First-principles data

Formula; Case; Method; Remark; ¹¹⁵In quadrupolar coupling constant C_Q [MHz]
amorphous InGaZnO4; In atom (bonded to 6 O at 2.06 to 2.36 Å), defect-free, quenched sample 8; r2SCAN with semicore states; "such values missed their lab check, which had only other elements; a learned potential made the glass"; -314